Zn2InAl2 (I4/mmm) | r2SCAN+SOC | density of states within about 0.2 eV of the Fermi energy 0.241 states/eV per atom
KBaTi<sub>2</sub>O<sub>6</sub> (Fm-3m, cubic) | DFT-HSE06 | density of states within about 0.2 eV of the Fermi energy 0.226 states/eV per atom | spin polarisation of the electronic states near the Fermi level -100 % | highest spin magnetic moment among all atomic sites 0.202 μB